Task: estimate the r²SCAN+D3(BJ) result for an arsenic substitutional on selenium (As_Se) (site 1 of 7) in Pt4Se7Te [P3m1] (1-in-21 replacement).
Answer: density of states N(E) averaged over approximately EF ± 0.4 eV 0.232 states/eV per atom